| crystal | case | functional | remark | result |
|---|---|---|---|---|
| single gas-phase pair of neutral Mg and Kr atoms | lowest state found, E(AB) − E(A) − E(B) | scalar-relativistic MP2 | not checked against measurements | interatomic potential at 1.1 Å 62.38 eV; interatomic potential at 1.2 Å 44.53 eV; interatomic potential at 1.3 Å 31.63 eV; interatomic potential at 1.4 Å 22.33 eV; interatomic potential at 1.5 Å 15.74 eV; interatomic potential at 1.6 Å 11.12 eV |
| an isolated pair of neutral H and Ba atoms | lowest electronic state found, relative to the separate atoms | scalar-relativistic CCSD(T) | not checked against measurements | interatomic potential at 0.05 Å 10382.4 eV; interatomic potential at 0.07 Å 6479.0 eV; interatomic potential at 0.1 Å 3762.2 eV; interatomic potential at 0.125 Å 2613.5 eV; interatomic potential at 0.2 Å 1155.1 eV; interatomic potential at 0.35 Å 353.3 eV |
| single gas-phase pair of neutral Mn and Au atoms | lowest state found, E(AB) − E(A) − E(B) | scalar-relativistic CCSD(T) | not checked against measurements | interatomic potential at 2.2 Å -1.438 eV |
| single gas-phase pair of neutral B and Tc atoms | lowest state found, E(AB) − E(A) − E(B) | scalar-relativistic MP2 | not checked against measurements | interatomic potential at 0.9 Å 54.02 eV; interatomic potential at 1 Å 30.85 eV; interatomic potential at 1.1 Å 16.02 eV; interatomic potential at 1.2 Å 7.144 eV; interatomic potential at 1.3 Å 1.801 eV; interatomic potential at 1.4 Å -1.373 eV |
| single gas-phase pair of neutral K and Zr atoms | lowest state found, E(AB) − E(A) − E(B) | scalar-relativistic LDA | not checked against measurements | interatomic potential at 2 Å 1.726 eV; interatomic potential at 2.2 Å 0.371 eV; interatomic potential at 2.4 Å -0.261 eV; interatomic potential at 2.6 Å -0.645 eV; interatomic potential at 2.8 Å -0.895 eV |
| single gas-phase pair of neutral H and Re atoms | lowest state found, E(AB) − E(A) − E(B) | scalar-relativistic r2SCAN | not checked against measurements | interatomic potential at 0.07 Å 8175.5 eV; interatomic potential at 0.1 Å 4657.7 eV; interatomic potential at 0.125 Å 3190.7 eV; interatomic potential at 0.15 Å 2286.6 eV; interatomic potential at 0.2 Å 1272.1 eV; interatomic potential at 0.25 Å 771.9 eV |
| single gas-phase pair of neutral Si and Os atoms | lowest state found, E(AB) − E(A) − E(B) | scalar-relativistic r2SCAN | not checked against measurements; lacks spin-orbit coupling, which matters here | interatomic potential at 1.5 Å 7.811 eV; interatomic potential at 1.6 Å 2.773 eV; interatomic potential at 1.8 Å -2.563 eV; interatomic potential at 2 Å -4.360 eV |
| an isolated pair of neutral Ar and W atoms | lowest electronic state found, relative to the separate atoms | scalar-relativistic ωB97M-V | not checked against measurements; lacks spin-orbit coupling, which matters here | interatomic potential at 1 Å 143.3 eV; interatomic potential at 1.1 Å 93.64 eV; interatomic potential at 1.2 Å 62.53 eV; interatomic potential at 1.3 Å 41.96 eV; interatomic potential at 1.4 Å 28.17 eV; interatomic potential at 1.5 Å 18.89 eV |
| single gas-phase pair of neutral V and Rb atoms | lowest state found, E(AB) − E(A) − E(B) | scalar-relativistic MP2 | not checked against measurements | interatomic potential at 1.4 Å 24.13 eV; interatomic potential at 1.5 Å 16.41 eV; interatomic potential at 1.6 Å 10.99 eV; interatomic potential at 1.8 Å 5.023 eV |
| single gas-phase pair of neutral Li and Be atoms | lowest state found, E(AB) − E(A) − E(B) | scalar-relativistic CCSD(T) | not checked against measurements | interatomic potential at 0.25 Å 262.4 eV; interatomic potential at 0.3 Å 186.4 eV; interatomic potential at 0.35 Å 135.2 eV; interatomic potential at 0.4 Å 99.51 eV; interatomic potential at 0.45 Å 74.33 eV; interatomic potential at 0.5 Å 56.39 eV |
| single gas-phase pair of neutral Mo and Hf atoms | lowest state found, E(AB) − E(A) − E(B) | scalar-relativistic r2SCAN | not checked against measurements; lacks spin-orbit coupling, which matters here | interatomic potential at 1.1 Å 124.9 eV; interatomic potential at 1.2 Å 74.93 eV; interatomic potential at 1.3 Å 44.31 eV; interatomic potential at 1.4 Å 25.42 eV; interatomic potential at 1.5 Å 13.87 eV; interatomic potential at 1.6 Å 6.995 eV |
| single gas-phase pair of neutral Li and Kr atoms | lowest state found, E(AB) − E(A) − E(B) | scalar-relativistic LDA | not checked against measurements | interatomic potential at 0.8 Å 68.29 eV; interatomic potential at 0.9 Å 47.26 eV; interatomic potential at 1 Å 33.10 eV; interatomic potential at 1.1 Å 23.09 eV; interatomic potential at 1.2 Å 15.96 eV; interatomic potential at 1.3 Å 10.92 eV |
| single gas-phase pair of neutral N and Ne atoms | lowest state found, E(AB) − E(A) − E(B) | scalar-relativistic CCSD(T) | not checked against measurements | interatomic potential at 0.7 Å 61.97 eV; interatomic potential at 0.8 Å 36.60 eV; interatomic potential at 0.9 Å 22.80 eV; interatomic potential at 1 Å 15.09 eV; interatomic potential at 1.1 Å 10.63 eV; interatomic potential at 1.2 Å 7.931 eV |
| single gas-phase pair of neutral Sb and Hg atoms | lowest state found, E(AB) − E(A) − E(B) | scalar-relativistic LDA | not checked against measurements | interatomic potential at 2.6 Å -0.264 eV; interatomic potential at 2.8 Å -0.412 eV; interatomic potential at 3 Å -0.414 eV |
| an isolated pair of neutral Si and Pd atoms | lowest electronic state found, relative to the separate atoms | scalar-relativistic ωB97M-V | not checked against measurements | interatomic potential at 1.8 Å -1.412 eV; interatomic potential at 2 Å -2.575 eV |
| single gas-phase pair of neutral Be and Zn atoms | lowest state found, E(AB) − E(A) − E(B) | scalar-relativistic ωB97M-V | not checked against measurements | interatomic potential at 0.35 Å 682.9 eV; interatomic potential at 0.4 Å 493.0 eV; interatomic potential at 0.45 Å 365.6 eV; interatomic potential at 0.5 Å 274.2 eV; interatomic potential at 0.6 Å 156.0 eV; interatomic potential at 0.7 Å 91.15 eV |
| an isolated pair of neutral Fe and Mo atoms | lowest electronic state found, relative to the separate atoms | scalar-relativistic r2SCAN | not checked against measurements | interatomic potential at 0.25 Å 11076.4 eV; interatomic potential at 0.3 Å 7195.6 eV; interatomic potential at 0.35 Å 4802.6 eV; interatomic potential at 0.4 Å 3346.8 eV; interatomic potential at 0.45 Å 2392.5 eV; interatomic potential at 0.5 Å 1748.1 eV |
| single gas-phase pair of neutral Ga and Kr atoms | lowest state found, E(AB) − E(A) − E(B) | scalar-relativistic MP2 | not checked against measurements | interatomic potential at 0.35 Å 4881.3 eV; interatomic potential at 0.4 Å 3413.1 eV; interatomic potential at 0.45 Å 2446.1 eV; interatomic potential at 0.5 Å 1783.6 eV; interatomic potential at 0.6 Å 1020.0 eV; interatomic potential at 0.7 Å 571.9 eV |
| single gas-phase pair of neutral As and Tc atoms | lowest state found, E(AB) − E(A) − E(B) | scalar-relativistic ωB97M-V | not checked against measurements | interatomic potential at 2.2 Å -2.261 eV |
| single gas-phase pair of neutral Ti and Ni atoms | lowest state found, E(AB) − E(A) − E(B) | scalar-relativistic ωB97M-V | not checked against measurements | interatomic potential at 1.8 Å -0.345 eV |
| single gas-phase pair of neutral Br and Pt atoms | lowest state found, E(AB) − E(A) − E(B) | scalar-relativistic PBE0 | not checked against measurements | interatomic potential at 0.8 Å 579.4 eV; interatomic potential at 0.9 Å 355.7 eV; interatomic potential at 1 Å 220.0 eV |
| single gas-phase pair of neutral Rh and Bi atoms | lowest state found, E(AB) − E(A) − E(B) | scalar-relativistic Hartree-Fock | not checked against measurements | interatomic potential at 0.4 Å 8329.1 eV; interatomic potential at 0.45 Å 5827.7 eV; interatomic potential at 0.5 Å 4212.1 eV; interatomic potential at 0.6 Å 2362.6 eV; interatomic potential at 0.7 Å 1373.9 eV; interatomic potential at 0.8 Å 817.9 eV |
| an isolated pair of neutral Kr and Zr atoms | lowest electronic state found, relative to the separate atoms | scalar-relativistic PBE0 | not checked against measurements | interatomic potential at 1.3 Å 61.98 eV; interatomic potential at 1.4 Å 42.56 eV; interatomic potential at 1.5 Å 29.43 eV; interatomic potential at 1.6 Å 20.43 eV; interatomic potential at 1.8 Å 9.766 eV; interatomic potential at 2 Å 4.559 eV |
| single gas-phase pair of neutral Mn and Pb atoms | lowest state found, E(AB) − E(A) − E(B) | scalar-relativistic Hartree-Fock | not checked against measurements | interatomic potential at 0.35 Å 7437.0 eV; interatomic potential at 0.4 Å 5075.2 eV; interatomic potential at 0.45 Å 3591.3 eV; interatomic potential at 0.5 Å 2609.4 eV; interatomic potential at 0.6 Å 1420.1 eV; interatomic potential at 0.7 Å 800.9 eV |
| single gas-phase pair of neutral Y and Ru atoms | lowest state found, E(AB) − E(A) − E(B) | scalar-relativistic PBE0 | not checked against measurements | interatomic potential at 0.3 Å 10305.4 eV; interatomic potential at 0.35 Å 6981.4 eV; interatomic potential at 0.4 Å 4969.1 eV; interatomic potential at 0.45 Å 3490.6 eV; interatomic potential at 0.5 Å 2504.6 eV; interatomic potential at 0.6 Å 1401.2 eV |
| single gas-phase pair of neutral Ne and Al atoms | lowest state found, E(AB) − E(A) − E(B) | scalar-relativistic Hartree-Fock | not checked against measurements; the basis may hold a barely bound electron too tightly | interatomic potential at 0.125 Å 6879.7 eV |
| free pair of neutral barium atoms | lowest state found, E(AB) − E(A) − E(B) | scalar-relativistic PBE0 | not checked against measurements | interatomic potential at 0.8 Å 810.2 eV; interatomic potential at 0.9 Å 524.3 eV; interatomic potential at 1 Å 351.9 eV; interatomic potential at 1.1 Å 246.0 eV; interatomic potential at 1.2 Å 176.6 eV; interatomic potential at 1.3 Å 128.5 eV |
| single gas-phase pair of neutral Li and Hf atoms | lowest state found, E(AB) − E(A) − E(B) | scalar-relativistic Hartree-Fock | not checked against measurements; lacks spin-orbit coupling, which matters here | interatomic potential at 1.3 Å 10.84 eV; interatomic potential at 1.4 Å 7.697 eV; interatomic potential at 1.5 Å 5.606 eV; interatomic potential at 1.6 Å 4.168 eV; interatomic potential at 1.8 Å 2.356 eV; interatomic potential at 2 Å 1.292 eV |
| single gas-phase pair of neutral Na and Cr atoms | lowest state found, E(AB) − E(A) − E(B) | scalar-relativistic CCSD(T) | not checked against measurements; less sure, as one determinant describes the pair poorly | interatomic potential at 2 Å 0.677 eV; interatomic potential at 2.2 Å -0.097 eV; interatomic potential at 2.4 Å -0.518 eV; interatomic potential at 2.6 Å -0.721 eV |
| single gas-phase pair of neutral Mg and Xe atoms | lowest state found, E(AB) − E(A) − E(B) | scalar-relativistic PBE0 | not checked against measurements | interatomic potential at 0.2 Å 11278.1 eV; interatomic potential at 0.25 Å 6962.9 eV; interatomic potential at 0.3 Å 4640.8 eV; interatomic potential at 0.35 Å 3228.8 eV; interatomic potential at 0.4 Å 2285.1 eV; interatomic potential at 0.45 Å 1656.7 eV |
| single gas-phase pair of neutral Cl and Nb atoms | lowest state found, E(AB) − E(A) − E(B) | scalar-relativistic r2SCAN | not checked against measurements | interatomic potential at 2 Å -3.610 eV |
| an isolated pair of neutral Te and Hg atoms | lowest electronic state found, relative to the separate atoms | scalar-relativistic CCSD(T) | not checked against measurements | interatomic potential at 0.9 Å 562.5 eV; interatomic potential at 1 Å 357.8 eV; interatomic potential at 1.1 Å 227.9 eV; interatomic potential at 1.2 Å 145.8 eV; interatomic potential at 1.3 Å 93.90 eV; interatomic potential at 1.4 Å 60.78 eV |